Calculated properties

WC predicts that Mg3HfTi2Ir3Ga3 (space group #44) (remark: doubtful: it includes the strain energy of another functional's geometry) has a ΔE_mix vs. F-43m MgTiIrGa and F-43m MgHfIrGa of 1.056 meV/atom.